DFT results

B2 MoW by GGA-PBEsol => volume 15 Å³ per atom